DFT results

Calculations on an ordered monolayer of the alcohol C8H18O (R-OH → RO* + ½ H2, R = octyl) on bare Ru(0001) (4.54 molecules per nm², 2 per cell) with optB88-vdW on rev-vdW-DF2 geometries (remark: this kind of calculation missed its lab check; such changes were mostly too negative; noisy by about 0.05 eV) yield a change in work function on coating of -1.66 eV. Calculations on an ordered monolayer of the carboxylic acid C19H38O2 (R-COOH → RCOO* + ½ H2, R = octadecyl) on bare W(110) substrate (grafting density 4.04 molecules/nm², 2 per simulation cell) with BEEF-vdW on rev-vdW-DF2 geometries (remark: this kind of calculation missed its lab check; such changes were mostly too negative) yield a change in work function on coating of -1.92 eV. Calculations on an ordered monolayer of the phosphonic acid C4H11O3P (R-PO(OH)2 → RPO3H* + H*, R = butyl, H* on a surface anion) on clean alpha-Al₂O₃ (0001) (grafting density 3.41 molecules/nm², 2 per simulation cell) with r²SCAN+rVV10 on rev-vdW-DF2 geometries (remark: this kind of calculation missed its lab check; such changes were mostly too negative; protons moved, so the layer isn't quite the equation's product; includes a rearrangement of the surface) yield a change in work function on coating (the step in the vacuum level, with no band bending) of -0.44 eV. Calculations on an ordered monolayer of the alcohol C12H26O (R-OH → RO* + H*, R = dodecyl, H* on a surface anion) on TiO₂(101) (anatase, clean surface) (grafting density 3.45 molecules/nm², 2 per simulation cell) with optB88-vdW on rev-vdW-DF2 geometries (remark: this kind of calculation missed its lab check; such changes were mostly too negative; protons moved, so the layer isn't quite the equation's product) yield a change in work function on coating (the step in the vacuum level, with no band bending) of -1.79 eV.